LAK on r2SCAN geometries run on non-crystalline InGaZnO4 formed by cooling at 3 kelvin per picosecond, Zn atom (with a share of the trapped electrons; neighbours O at 2.06 and 2.08 Å; nearest metal Zn at 2.53 Å; 1.34 Å from the defect) at an O vacancy holding one H (charge -1; as H on metal; the missing O was bonded to 2 Ga and 2 Zn; nearest metals Zn at 1.3 Å, Zn at 1.6 Å, Ga at 2.3 Å, In at 2.8 Å and Ga at 3.2 Å) (remark: such values missed their lab check; a learned potential made the glass; it may ionize in a larger cell; metals trap two of the electrons, and in HSE06 such forms are almost never as stable as charge +1; the sign means little, as η is near 1) finished: C_Q(⁶⁷Zn) = 23.5 MHz, quadrupolar asymmetry = 0.96
r2SCAN run on In-Ga-Zn oxide (amorphous, 1:3:6 metal atomic ratio), Zn atom (bonded to 4 O; 3.97 Å from the defect) at interstitial H (charge -1; as H on metal; nearest metals Ga at 1.6 Å, Zn at 2.1 Å, In at 2.7 Å, Zn at 3.2 Å and Ga at 3.3 Å) (remark: such values missed their lab check; a learned potential made the glass; usually not the lowest form at this charge; includes a lasting rearrangement of the glass) finished: C_Q(⁶⁷Zn) = -14.9 MHz, quadrupolar asymmetry = 0.86
r2SCAN run on a-GaZnO (Ga:Zn = 1:5), Zn atom (bonded to 4 O; 3.73 Å from the defect) at an O vacancy (charge 0; the missing O was bonded to 2 Ga and 1 Zn; nearest metals Ga at 1.4 Å, Ga at 1.6 Å, Zn at 1.7 Å, Zn at 3.3 Å and Zn at 3.4 Å) (remark: such values missed their lab check; a learned potential made the glass) finished: C_Q(⁶⁷Zn) = -23.5 MHz, quadrupolar asymmetry = 0.70
HSE06 on r2SCAN geometries run on a-InZnO (In:Zn = 1:3), Zn atom (bonded to 4 O; 2.65 Å from the defect) at an O vacancy (charge +2; the missing O was bonded to 4 Zn; nearest metals Zn at 2.4 Å, Zn at 2.5 Å, Zn at 2.5 Å, Zn at 2.6 Å and Zn at 2.8 Å) (remark: such values missed their lab check; a learned potential made the glass) finished: C_Q(⁶⁷Zn) = 15.8 MHz